DFT results

[vdW-DF2] Zr5AlSb3 in P63/mcm, Si substituting for Al, 1 in 4: N(E) within ~0.4 eV of EF = 0.478 states/eV per atom
[DFT-HSE06] D022 TaAl3, point defect Pd_Ta, 1-in-9 replacement: N(E) within ~0.4 eV of EF = 0.146 states/eV per atom